According to r2SCAN, a Ga atom (with a share of the trapped electrons; neighbours O at 1.87, 1.98 and 2.02 Å; nearest metal Ga at 2.55 Å; 1.49 Å from the defect) at an O vacancy (charge 0; the missing O was bonded to 3 Ga; nearest metals Ga at 1.5 Å, Ga at 1.7 Å, Ga at 2.9 Å, Ga at 3.0 Å and Zn at 3.5 Å) in non-crystalline Ga-Zn oxide of metal composition Ga:Zn = 5:1 (remark: not checked against measurements; a learned potential made the glass; with the core hole its sign may differ) has an initial-state chemical shift of the Ga 1s binding energy from its mean in the defect-free film of 0.19 eV and a Ga 1s BE shift (initial state only, same atom, defective minus pristine) of -0.09 eV.
At the r2SCAN level, a Ga atom (bonded to 4 O; 3.53 Å from the defect) at interstitial H (charge -1; as H on metal; nearest metals Ga at 1.6 Å, Ga at 3.3 Å, Ga at 3.4 Å, Ga at 3.5 Å and Ga at 3.5 Å) in non-crystalline Ga-Zn oxide of metal composition Ga:Zn = 2:1 (remark: not checked against measurements; a learned potential made the glass; usually not the lowest form at this charge; without the cell's charged background, about 0.2 eV higher per unit of positive charge; with the core hole its sign may differ) shows an initial-state chemical shift of the Ga 1s binding energy from its mean in the defect-free film of 0.00 eV and a Ga 1s BE shift (initial state only, same atom, defective minus pristine) of -0.16 eV.
According to r2SCAN, a Ga atom (bonded to 5 O; 3.16 Å from the defect) at an O vacancy holding one H (charge +1; as H on metal; the missing O was bonded to 3 Ga; nearest metals Ga at 1.5 Å, Ga at 1.9 Å, Ga at 3.4 Å, Ga at 3.6 Å and Ga at 3.6 Å) in amorphous In-Ga oxide (In:Ga = 1:5) (remark: not checked against measurements; a learned potential made the glass; includes a lasting rearrangement of the glass; without the cell's charged background, about 0.2 eV higher per unit of positive charge; with the core hole its sign may differ) has an initial-state chemical shift of the Ga 1s binding energy from its mean in the defect-free film of 0.13 eV and a Ga 1s BE shift (initial state only, same atom, defective minus pristine) of -0.08 eV.
According to r2SCAN, a Ga atom (bonded to 4 O; 3.59 Å from the defect) at interstitial H (charge +1; as a hydroxyl; nearest metals Ga at 2.5 Å, In at 2.6 Å, In at 2.8 Å, In at 3.1 Å and In at 3.3 Å) in amorphous phase of In-Ga-Zn-O with 3:2:1 cation stoichiometry (remark: not checked against measurements; a learned potential made the glass; without the cell's charged background, about 0.2 eV higher per unit of positive charge; with the core hole its sign may differ) has an initial-state chemical shift of the Ga 1s binding energy from its mean in the defect-free film of -0.10 eV and a Ga 1s BE shift (initial state only, same atom, defective minus pristine) of 0.03 eV.